Calculated properties

r²SCAN+rVV10 predicts that C₁₂H₁₁BrN₂O₂S [P1̄, No. 2] has an electrons per atom (filled shells, C 2p) of 2.7, a band centre from the valence band top (filled shells, C 2p) of -5.12 eV, an electrons per atom (filled shells, H 1s) of 0.6, a band centre from the valence band top (filled shells, H 1s) of -6.38 eV, an electrons per atom (filled shells, O 2p) of 4.8 and a band centre from the valence band top (filled shells, O 2p) of -3.75 eV.
DFT-r2SCAN gives Zr₃PtAl₃ [Cmcm, No. 63] an electrons per atom (filled shells, Zr 4d) of 3.1, a band centre from the Fermi level (filled shells, Zr 4d) of -1.62 eV, an electrons per atom (filled shells, Pt 5d) of 8.9, a band centre from the Fermi level (filled shells, Pt 5d) of -4.19 eV, an electrons per atom (filled shells, Al 3p) of 2.3 and a band centre from the Fermi level (filled shells, Al 3p) of -2.85 eV.
r²SCAN+rVV10 predicts that RbTlZnI₄ [P2₁/m, No. 11] has an electrons per atom (filled shells, Rb 4p) of 6.0, a band centre from the valence band top (filled shells, Rb 4p) of -9.91 eV, an electrons per atom (filled shells, Tl 6s) of 2.0, a band centre from the valence band top (filled shells, Tl 6s) of -3.91 eV, an electrons per atom (filled shells, Tl 6p) of 0.9 and an electrons per atom (filled shells, Zn 3d) of 10.
DFT-r2SCAN predicts that Rb₂Tl₃NpO₆ [C2/m, No. 12] has an electrons per atom (filled shells, Rb 4p) of 5.9, a band centre from the valence band top (filled shells, Rb 4p) of -9.97 eV, an electrons per atom (filled shells, Tl 6s) of 1.7, a band centre from the valence band top (filled shells, Tl 6s) of -3.73 eV, an electrons per atom (filled shells, Tl 6p) of 0.7 and a band centre from the valence band top (filled shells, Tl 6p) of -2.51 eV.
DFT-r2SCAN gives Mg₂CuIn [I4/mmm, No. 139] an electrons per atom (filled shells, Cu 3d) of 9.8, a band centre from the Fermi level (filled shells, Cu 3d) of -3.04 eV, an electrons per atom (filled shells, In 5s) of 1.6, a band centre from the Fermi level (filled shells, In 5s) of -5.93 eV, an electrons per atom (filled shells, In 5p) of 3.4 and a band centre from the Fermi level (filled shells, In 5p) of -2.87 eV.
DFT-r2SCAN predicts that ScRuSn [I4/mmm, No. 139] has an electrons per atom (filled shells, Sc 3d) of 1.7, a band centre from the Fermi level (filled shells, Sc 3d) of -2.03 eV, an electrons per atom (filled shells, Ru 4d) of 7.5, a band centre from the Fermi level (filled shells, Ru 4d) of -2.18 eV, an electrons per atom (filled shells, Sn 5s) of 1.4 and a band centre from the Fermi level (filled shells, Sn 5s) of -7.59 eV.
DFT-r2SCAN predicts that Cu₅Si₂ [Cmcm, No. 63] has an electrons per atom (filled shells, Cu 3d) of 9.7, a band centre from the Fermi level (filled shells, Cu 3d) of -3.60 eV, an electrons per atom (filled shells, Si 3p) of 3.2 and a band centre from the Fermi level (filled shells, Si 3p) of -3.92 eV.
r²SCAN+rVV10 gives Bi₄GeS₇ [Cm, No. 8] an electrons per atom (filled shells, S 3p) of 4.6 and a band centre from the valence band top (filled shells, S 3p) of -2.76 eV.
DFT-r2SCAN gives DyNi₂Ga₃ [P6/mmm, No. 191] an electrons per atom (filled shells, Dy 5d) of 2.1, a band centre from the Fermi level (filled shells, Dy 5d) of -2.86 eV, an electrons per atom (filled shells, Ni 3d) of 8.9, a band centre from the Fermi level (filled shells, Ni 3d) of -2.23 eV, an electrons per atom (filled shells, Ga 4s) of 1.0 and a band centre from the Fermi level (filled shells, Ga 4s) of -7.45 eV.
DFT-r2SCAN gives CaY₁₂Ni₆ [Im3̄, No. 204] an electrons per atom (filled shells, Y 4d) of 2.1, a band centre from the Fermi level (filled shells, Y 4d) of -1.47 eV, an electrons per atom (filled shells, Ni 3d) of 8.9 and a band centre from the Fermi level (filled shells, Ni 3d) of -2.05 eV.
r²SCAN+rVV10 gives TaNb2Te2Se4 [P3m1] an electrons per atom (filled shells, Ta 5d) of 4.1, a band centre from the Fermi level (filled shells, Ta 5d) of -2.33 eV, an electrons per atom (filled shells, Nb 4d) of 4.0, an electrons per atom (filled shells, Te 5s) of 1.8, a band centre from the Fermi level (filled shells, Te 5s) of -11.07 eV and an electrons per atom (filled shells, Te 5p) of 4.1.
r²SCAN+rVV10 predicts that C₉H₁₉NO₇ [P1, No. 1] has an electrons per atom (filled shells, C 2p) of 2.6, a band centre from the valence band top (filled shells, C 2p) of -5.07 eV, an electrons per atom (filled shells, H 1s) of 0.6, a band centre from the valence band top (filled shells, H 1s) of -5.27 eV, an electrons per atom (filled shells, O 2p) of 4.7 and a band centre from the valence band top (filled shells, O 2p) of -3.12 eV.
DFT-r2SCAN predicts that Nb₂AuIn [I4/mmm, No. 139] has an electrons per atom (filled shells, In 5p) of 2.4 and a band centre from the Fermi level (filled shells, In 5p) of -3.09 eV.
DFT-r2SCAN predicts that Sc₃Ru₂Si₄ [C2/m, No. 12] has an electrons per atom (filled shells, Sc 3d) of 1.9, a band centre from the Fermi level (filled shells, Sc 3d) of -2.14 eV, an electrons per atom (filled shells, Ru 4d) of 7.6, a band centre from the Fermi level (filled shells, Ru 4d) of -2.82 eV, an electrons per atom (filled shells, Si 3p) of 2.9 and a band centre from the Fermi level (filled shells, Si 3p) of -3.49 eV.
DFT-r2SCAN predicts that BiTa₂O₆F [Imma, No. 74] has an electrons per atom (filled shells, O 2p) of 4.9, a band centre from the valence band top (filled shells, O 2p) of -2.52 eV, an electrons per atom (filled shells, F 2p) of 5.6 and a band centre from the valence band top (filled shells, F 2p) of -3.82 eV.
DFT-r2SCAN gives Y2Ir3CuGe4 [P-4m2] an electrons per atom (filled shells, Ge 4s) of 1.4, a band centre from the Fermi level (filled shells, Ge 4s) of -9.56 eV, an electrons per atom (filled shells, Ge 4p) of 2.9 and a band centre from the Fermi level (filled shells, Ge 4p) of -3.99 eV.
r²SCAN+U predicts that NaCrPuO₆ [C2/c, No. 15] has an electrons per atom (filled shells, Cr 3d) of 3.9, a band centre from the valence band top (filled shells, Cr 3d) of -4.99 eV, an electrons per atom (filled shells, Pu 6d) of 1.4, a band centre from the valence band top (filled shells, Pu 6d) of -3.83 eV, an electrons per atom (filled shells, Pu 5f) of 5.1 and a band centre from the valence band top (filled shells, Pu 5f) of -0.98 eV.
DFT-r2SCAN gives HfMo₄ [C2/m, No. 12] an electrons per atom (filled shells, Hf 5d) of 3.1, a band centre from the Fermi level (filled shells, Hf 5d) of -2.11 eV, an electrons per atom (filled shells, Mo 4d) of 5.2 and a band centre from the Fermi level (filled shells, Mo 4d) of -2.45 eV.
DFT-r2SCAN gives CaCo₉Si₄ [I4/mcm, No. 140] an electrons per atom (filled shells, Co 3d) of 7.9, a band centre from the Fermi level (filled shells, Co 3d) of -2.36 eV, an electrons per atom (filled shells, Si 3p) of 3.1 and a band centre from the Fermi level (filled shells, Si 3p) of -4.37 eV.
DFT-r2SCAN gives SrPd₂Si₂ [P4/nmm, No. 129] an electrons per atom (filled shells, Pd 4d) of 9.3, a band centre from the Fermi level (filled shells, Pd 4d) of -3.91 eV, an electrons per atom (filled shells, Si 3p) of 3.0 and a band centre from the Fermi level (filled shells, Si 3p) of -3.12 eV.
r²SCAN+U gives Sr₆CuRu₂O₁₂ [C2/m, No. 12] an electrons per atom (filled shells, Cu 3d) of 9.2, a band centre from the valence band top (filled shells, Cu 3d) of -3.32 eV, an electrons per atom (filled shells, Ru 4d) of 5.6, a band centre from the valence band top (filled shells, Ru 4d) of -4.21 eV, an electrons per atom (filled shells, O 2p) of 5.1 and a band centre from the valence band top (filled shells, O 2p) of -2.41 eV.
DFT-r2SCAN gives Gd₃BiO₇ [P1̄, No. 2] an electrons per atom (filled shells, Bi 6p) of 1.1, a band centre from the valence band top (filled shells, Bi 6p) of -4.15 eV, an electrons per atom (filled shells, O 2p) of 4.9 and a band centre from the valence band top (filled shells, O 2p) of -1.93 eV.
r²SCAN+rVV10 gives C₂H₈CdN₄O₈Re₂S₂ [P1̄, No. 2] an electrons per atom (filled shells, Cd 4d) of 10, a band centre from the valence band top (filled shells, Cd 4d) of -7.13 eV, an electrons per atom (filled shells, Re 5d) of 3.9, a band centre from the valence band top (filled shells, Re 5d) of -5.31 eV, an electrons per atom (filled shells, C 2p) of 1.9 and a band centre from the valence band top (filled shells, C 2p) of -5.85 eV.
DFT-r2SCAN predicts that Y₄SnAsS₂ [Imma, No. 74] has an electrons per atom (filled shells, Y 4d) of 2.0, an electrons per atom (filled shells, Sn 5s) of 1.3, a band centre from the Fermi level (filled shells, Sn 5s) of -7.51 eV, an electrons per atom (filled shells, Sn 5p) of 3.2, a band centre from the Fermi level (filled shells, Sn 5p) of -1.79 eV and an electrons per atom (filled shells, As 4s) of 1.5.
r²SCAN+rVV10 predicts that HgZn₂In₂Cl₆ [P1̄, No. 2] has an electrons per atom (filled shells, Hg 5d) of 10, a band centre from the valence band top (filled shells, Hg 5d) of -5.59 eV, an electrons per atom (filled shells, Zn 3d) of 10, a band centre from the valence band top (filled shells, Zn 3d) of -7.14 eV, an electrons per atom (filled shells, In 5s) of 1.8 and a band centre from the valence band top (filled shells, In 5s) of -3.06 eV.
DFT-r2SCAN gives CsCr5S8 [C2/m] an electrons per atom (filled shells, Cs 5p) of 6.0, a band centre from the valence band top (filled shells, Cs 5p) of -8.21 eV, an electrons per atom (filled shells, Cr 3d) of 4.7, a band centre from the valence band top (filled shells, Cr 3d) of -2.22 eV, an electrons per atom (filled shells, S 3p) of 4.7 and a band centre from the valence band top (filled shells, S 3p) of -2.97 eV.
DFT-r2SCAN predicts that Sc₈C₃OS₃ [R3̄m, No. 166] has an electrons per atom (filled shells, S 3p) of 4.8 and a band centre from the Fermi level (filled shells, S 3p) of -4.90 eV.
DFT-r2SCAN predicts that Nb4V2Mo3 [P-3m1] has an electrons per atom (filled shells, Nb 4d) of 4.3, a band centre from the Fermi level (filled shells, Nb 4d) of -2.01 eV, an electrons per atom (filled shells, V 3d) of 3.8, a band centre from the Fermi level (filled shells, V 3d) of -1.39 eV, an electrons per atom (filled shells, Mo 4d) of 5.3 and a band centre from the Fermi level (filled shells, Mo 4d) of -2.15 eV.
DFT-r2SCAN predicts that lead(II) arsenate [P2₁/c, No. 14] has an electrons per atom (filled shells, Pb 6s) of 1.9, a band centre from the valence band top (filled shells, Pb 6s) of -5.07 eV, an electrons per atom (filled shells, Pb 6p) of 0.9, a band centre from the valence band top (filled shells, Pb 6p) of -3.08 eV, an electrons per atom (filled shells, As 4s) of 0.5 and a band centre from the valence band top (filled shells, As 4s) of -8.36 eV.
DFT-r2SCAN gives Mg₈AgAl₂ [Immm, No. 71] an electrons per atom (filled shells, Ag 4d) of 9.9, a band centre from the Fermi level (filled shells, Ag 4d) of -5.54 eV, an electrons per atom (filled shells, Al 3p) of 3.8 and a band centre from the Fermi level (filled shells, Al 3p) of -2.50 eV.
DFT-r2SCAN gives CaZrAu₂Ga₂ [P6̄m2, No. 187] an electrons per atom (filled shells, Ga 4p) of 2.7 and a band centre from the Fermi level (filled shells, Ga 4p) of -2.87 eV.
DFT-r2SCAN predicts that CuScOTe [P4/nmm, No. 129] has an electrons per atom (filled shells, Cu 3d) of 9.8, a band centre from the valence band top (filled shells, Cu 3d) of -2.92 eV, an electrons per atom (filled shells, Sc 3d) of 1.3, a band centre from the valence band top (filled shells, Sc 3d) of -5.00 eV, an electrons per atom (filled shells, O 2p) of 4.9 and a band centre from the valence band top (filled shells, O 2p) of -5.48 eV.